DFT results

SrSnO$_{3}$/KNbO$_{3}$ heterojunction, coherently strained to (001)-oriented BaTiO$_{3}$ / a dielectric-dependent hybrid+SOC / valence band lineup (SrSnO$_{3}$ measured from KNbO$_{3}$): -0.644 eV / calculated energy gap of SrSnO$_{3}$: 4.503 eV / calculated energy gap of KNbO$_{3}$: 2.891 eV
BaMg$_{2}$P$_{2}$(0001)/NdNbO$_{4}$(010) heterojunction / r2SCAN+rVV10 with HSE06 band edges (remark: 4f levels left out) / valence band lineup (BaMg$_{2}$P$_{2}$ measured from NdNbO$_{4}$): 3.92 eV / conduction band lineup (BaMg$_{2}$P$_{2}$ measured from NdNbO$_{4}$): 0.49 eV
In$_{0.6875}$Al$_{0.125}$Ga$_{0.1875}$P/InP heterojunction, coherently strained to (001)-oriented InP / HSE06+SOC / conduction band lineup (InP measured from In$_{0.6875}$Al$_{0.125}$Ga$_{0.1875}$P): -0.216 eV / valence band lineup (In$_{0.6875}$Al$_{0.125}$Ga$_{0.1875}$P measured from InP): 0.050 eV / calculated energy gap of In$_{0.6875}$Al$_{0.125}$Ga$_{0.1875}$P: 1.550 eV / calculated energy gap of InP: 1.384 eV
Zn$_{0.625}$Cd$_{0.375}$S/Zn$_{0.875}$Mg$_{0.125}$S$_{0.5}$Se$_{0.5}$ heterojunction, coherently strained to (001)-oriented Zn$_{0.625}$Cd$_{0.375}$S / HSE06+SOC / conduction band lineup (Zn$_{0.875}$Mg$_{0.125}$S$_{0.5}$Se$_{0.5}$ measured from Zn$_{0.625}$Cd$_{0.375}$S): 0.416 eV / valence band lineup (Zn$_{0.625}$Cd$_{0.375}$S measured from Zn$_{0.875}$Mg$_{0.125}$S$_{0.5}$Se$_{0.5}$): -0.322 eV / calculated energy gap of Zn$_{0.625}$Cd$_{0.375}$S: 2.737 eV / calculated energy gap of Zn$_{0.875}$Mg$_{0.125}$S$_{0.5}$Se$_{0.5}$: 2.831 eV
TaSi$_{2}$/6H-SiC(000-1) interface / r2SCAN with HSE06 band edges (remark: this method failed its lab check) / E$_{c}$ − E$_{F}$ at the interface: 1.06 eV / E$_{F}$ − E$_{v}$ at the interface: 1.85 eV; vs observed: TaSi2 on SiC (6H): Schottky barrier for electrons 0.71 eV (n-type, as-deposited, Au/Ta-Si-N overlayers, ideality 1.55)
TaV2 on GaN(10-10) / r2SCAN with HSE06 band edges (remark: this method failed its lab check) / E$_{c}$ − E$_{F}$ at the interface: 0.84 eV / E$_{F}$ − E$_{v}$ at the interface: 2.31 eV
film of largely disordered Ba$_{3}$Ir on ZrO$_{2}$, interfacial oxygen 2 nm⁻² / r²SCAN (remark: a learned potential made the glass; this method failed its lab check) / effective work function: 3.274 eV
P-3m1 Sb2Te(0001) on P31c Si3N4(10-10) / r2SCAN+rVV10 / shortest nearest-neighbour distance across the interface: 2.05 angstrom / interfacial dipole shift: 0.27 eV
Pb(111)/TiAl-terminated Ti$_{3}$AlC(001) (antiperovskite type) interface / r2SCAN+rVV10 (remark: this method failed its lab check) / interface separation energy: 1.72 J/m2 / adhesion energy W$_{ad}$ (capped at twice the metal's surface energy): 0.93 J/m2 / contact angle (CA): 0 deg
crystalline Ta3ZrN4 on amorphous ZrO2 with 4.5 O/nm² between them / r2SCAN with HSE06 band edges (remark: a learned potential made the glass; doubtful) / E$_{F}$ − E$_{v}$ at the interface: 3.56 eV
La$_{0.6}$Hf$_{0.4}$O$_{1.7}$ in contact with 4H-SiC / r2SCAN with hybrid band edges (remark: a learned potential made the glass) / valence band offset (barrier for holes): 2.071 eV
Fd-3m La2Zr2O7(110) on Cmce BaSiN2(010) / r2SCAN+rVV10 with HSE06 band edges / valence band lineup (La$_{2}$Zr$_{2}$O$_{7}$ measured from BaSiN$_{2}$): -2.98 eV / conduction band lineup (La$_{2}$Zr$_{2}$O$_{7}$ measured from BaSiN$_{2}$): -1.57 eV
ZrSe$_{3}$(001) with a Ti$_{5}$Si$_{3}$(10-11) overlayer / r2SCAN+rVV10 with HSE06 band edges (remark: this method failed a lab check: a barrier's change between two metals on one substrate) / E$_{c}$ − E$_{F}$ at the interface: -0.02 eV / E$_{F}$ − E$_{v}$ at the interface: 0.97 eV
Ia-3 Sc2O3(110) on P-4m2 AlGaAs2(112) [zincblende (110)] / r2SCAN+rVV10 / work of separation per unit area: 0.84 J/m2 / shortest nearest-neighbour distance across the interface: 1.79 angstrom / interfacial dipole shift: -2.16 eV
Sb-for-Ge or Sb-for-Si substitution at the heterointerface of SiO$_{2}$ on (001)-oriented Si$_{0.5}$Ge$_{0.5}$, 1.62×10¹⁴/cm² / r²SCAN (remark: a nearly equal site gives another shift; energies inside the oxide are probably several eV too high; an idealized interface; this method failed its lab check) / relative energy when substituting for Si in the first Si$_{0.5}$Ge$_{0.5}$ atomic layer (main interface site = 0): 2.28 eV / E(Si site, bulk SiO$_{2}$) − E(main interface site): 5.06 eV / E(O site, bulk SiO$_{2}$) − E(main interface site): 0.68 eV
I-42d CuGaSe2(110) on I-42d ZnGeAs2(110) / r2SCAN+rVV10 with dielectric-dependent hybrid r2SCAN band edges (remark: not checked against measurements) / valence band lineup (CuGaSe$_{2}$ measured from ZnGeAs$_{2}$): -0.32 eV / conduction band lineup (CuGaSe$_{2}$ measured from ZnGeAs$_{2}$): 0.02 eV